Q: What does HSE06 give for Ge10Mo4W (Fmmm, orthorhombic) (remark: doubtful: it includes the strain energy of another functional's geometry)?
A: The formation energy is -0.13 eV/atom.

Task: estimate the r2SCAN result for TiRu2Pt2Al3 (P4mm).
Answer: lattice constant a 3.096 Å, lattice constant c 11.77 Å, density 10.62 g/cm³, mean distance to the nearest neighbour 2.593 Å and shortest distance between two atoms 2.570 Å

Task: estimate the PBEsol result for MoO6W3 (R3, rhombohedral).
Answer: volume 10.5 Å³/atom

Task: estimate the MS2 result for neutral silicon on the aluminum site in AlNaSi (P4/nmm, tetragonal) (24-atom cell, from the pure elements) (remark: doubtful: it includes the strain energy of another functional's geometry).
Answer: formation energy 0.93 eV

Task: estimate the vdW-DF2 result for the (010) surface of Ga2AlPAs2 (Imm2) (5.9 Å film) (remark: doubtful: it includes the strain energy of another functional's geometry).
Answer: surface energy 0.72 J/m2

Task: estimate the MACE-MPA-0 (machine-learned potential) result for the (10-11) surface of Co7Pt6 (R-3m) (4.0 Å film).
Answer: surface energy 1.89 J/m2

Task: estimate the LDA result for an isolated sheet of RuSe2 (C2/m, monoclinic) (2 layers).
Answer: electron affinity 4.74 eV

Task: estimate the r2SCAN result for YCuHf2N4 (Cmcm).
Answer: formation energy -1.53 eV/atom

Q: What does HSE06 give for tungsten-site antimony in D019 Ir3W (25% Sb)?
A: The density of states within about 0.4 eV of the Fermi level is 0.420 states/eV per atom.

Q: What does r²SCAN+rVV10 give for silicon-site arsenic in Co2MnSi (P4/mmm, tetragonal) (1 in 8)?
A: The density of states within about 0.4 eV of the Fermi level is 0.305 states/eV per atom, the spin polarisation near the Fermi level is 88.97 %, the net spin moment of the cell is 41 μB and the largest spin moment on one atom is 3.202 μB.

Q: What does r²SCAN+SOC give for the (110) surface of Hf2MoPtSi2 (Pmc21) (10.1 Å film)?
A: The density of states within about 0.2 eV of the Fermi level is 0.615 states/eV per atom.

Task: estimate the HSE06 result for BrCs5H4 (C2/m, monoclinic).
Answer: shortest distance between two atoms 3.153 Å